First-principles data

Within HSE06 on r2SCAN geometries, an In atom (bonded to 6 O; 2.94 Å from the defect) at interstitial H (charge +1; as a hydroxyl; nearest metals Ga at 2.3 Å, In at 2.6 Å, Ga at 2.6 Å, Zn at 2.7 Å and Ga at 2.9 Å) in amorphous InGaZnO4 (remark: such values missed their lab check, which had only other elements; a learned potential made the glass) is found to have a C_Q (e²qQ/h) of ¹¹⁵In of -158 MHz. Within HSE06 on r2SCAN geometries, an In atom (bonded to 6 O; 2.92 Å from the defect) at interstitial H (charge -1; as a hydroxyl; nearest metals In at 2.6 Å, In at 2.7 Å, In at 2.7 Å, In at 2.8 Å and In at 2.9 Å) in amorphous indium gallium zinc oxide with an atomic ratio of In:Ga:Zn = 10:1:1 (remark: such values missed their lab check, which had only other elements; a learned potential made the glass; it may ionize in a larger cell; metals trap two of the electrons, and in HSE06 such forms are almost never as stable as charge +1) is found to have a C_Q (e²qQ/h) of ¹¹⁵In of 299 MHz. An In atom (with a share of the trapped electrons; neighbours O at 2.10, 2.17, 2.24 and 2.29 Å; nearest metal In at 2.92 Å; 1.67 Å from the defect) at an O vacancy holding one H (charge -1; as H on metal; the missing O was bonded to 3 In and 1 Ga; nearest metals In at 1.6 Å, In at 1.7 Å, In at 2.5 Å, In at 3.3 Å and In at 3.4 Å) in amorphous In-Ga-Zn oxide (In:Ga:Zn = 4:1:1) was studied in HSE06 on r2SCAN geometries (remark: such values missed their lab check, which had only other elements; a learned potential made the glass; it may ionize in a larger cell; metals trap two of the electrons, and in HSE06 such forms are almost never as stable as charge +1; the sign means little, as η is near 1), where its C_Q (e²qQ/h) of ¹¹⁵In equals 263 MHz and its quadrupole asymmetry parameter η equals 0.98. An In atom (bonded to 6 O; 3.97 Å from the defect) at an O vacancy holding two H (charge 0; as two H on metals; the missing O was bonded to 4 In; nearest metals In at 2.0 Å, In at 2.2 Å, In at 2.3 Å, In at 2.6 Å and In at 3.7 Å) in amorphous-phase In₂O₃ was studied in HSE06 on r2SCAN geometries (remark: such values missed their lab check, which had only other elements; a learned potential made the glass), where its C_Q (e²qQ/h) of ¹¹⁵In equals -123 MHz. Within r²SCAN, an In atom (bonded to 5 O; to 6 O without the defect; 2.16 Å from the defect) at an O vacancy (charge 0; the missing O was bonded to 2 In and 2 Zn; nearest metals In at 2.0 Å, In at 2.2 Å, Zn at 2.6 Å, Zn at 3.1 Å and In at 3.7 Å) in amorphous indium gallium zinc oxide with an atomic ratio of In:Ga:Zn = 2:1:2 (remark: such values missed their lab check, which had only other elements; a learned potential made the glass; it may ionize in a larger cell) is found to have a C_Q (e²qQ/h) of ¹¹⁵In of 163 MHz and a quadrupole asymmetry parameter η of 0.59. An In atom (bonded to 5 O; 3.50 Å from the defect) at an O vacancy holding one H (charge +1; as H on metal; the missing O was bonded to 2 In and 2 Zn; nearest metals Zn at 2.0 Å, In at 2.2 Å, In at 2.2 Å, Zn at 2.5 Å and Zn at 3.5 Å) in amorphous indium gallium zinc oxide with an atomic ratio of In:Ga:Zn = 2:1:1 was studied in HSE06 on r2SCAN geometries (remark: such values missed their lab check, which had only other elements; a learned potential made the glass), where its C_Q (e²qQ/h) of ¹¹⁵In equals -169 MHz. Within r²SCAN, an In atom (bonded to 5 O at 2.02 to 2.49 Å) in amorphous In-Ga mixed oxide with a molar In-to-Ga ratio of 1:1 (non-defective cell, melt-quench realization 3) (remark: such values missed their lab check, which had only other elements; a learned potential made the glass) is found to have a C_Q (e²qQ/h) of ¹¹⁵In of 309 MHz and a quadrupole asymmetry parameter η of 0.47. Within r²SCAN, an In atom (bonded to 4 O; to 5 O without the defect; 2.58 Å from the defect) at an O vacancy holding one H (charge +1; as H on metal; the missing O was bonded to 3 In and 1 Ga; nearest metals Ga at 1.7 Å, In at 2.3 Å, In at 2.6 Å, In at 2.7 Å and In at 3.3 Å) in amorphous indium gallium zinc oxide with an atomic ratio of In:Ga:Zn = 3:1:1 (remark: such values missed their lab check, which had only other elements; a learned potential made the glass) is found to have a C_Q (e²qQ/h) of ¹¹⁵In of 254 MHz and a quadrupole asymmetry parameter η of 0.20. An In atom (bonded to 4 O at 2.01 to 2.13 Å) in amorphous In-Zn mixed oxide with a molar In-to-Zn ratio of 5:1 (non-defective cell, melt-quench realization 1) was studied in HSE06 on r2SCAN geometries (remark: such values missed their lab check, which had only other elements; a learned potential made the glass), where its C_Q (e²qQ/h) of ¹¹⁵In equals 328 MHz. Within HSE06 on r2SCAN geometries, an In atom (bonded to 6 O; 3.68 Å from the defect) at interstitial H (charge +1; as a hydroxyl; nearest metals Zn at 2.4 Å, In at 2.6 Å, Ga at 2.6 Å, In at 2.8 Å and In at 3.1 Å) in amorphous In-Ga-Zn oxide (In:Ga:Zn = 5:1:3) (remark: such values missed their lab check, which had only other elements; a learned potential made the glass; the sign means little, as η is near 1) is found to have a C_Q (e²qQ/h) of ¹¹⁵In of 126 MHz. An In atom (bonded to 6 O; 2.50 Å from the defect) at interstitial H (charge +1; as a hydroxyl; nearest metals Zn at 2.3 Å, Zn at 2.5 Å, In at 2.5 Å, In at 2.7 Å and In at 2.9 Å) in amorphous In-Ga-Zn oxide (In:Ga:Zn = 5:1:6) was studied in LAK on r2SCAN geometries (remark: such values missed their lab check, which had only other elements; a learned potential made the glass), where its C_Q (e²qQ/h) of ¹¹⁵In equals -109 MHz.